Calculations on the reaction Ba(HCOO)* + F* → Ba vacancy + BaF(HCOO)(g) at a top Ba atom (originally bonded to 7 F) on BaF2(111) (1.48 nm² cell) with r²SCAN+rVV10 (remark: not checked against measurements) yield a ΔE_des of the etch product of 5.53 eV.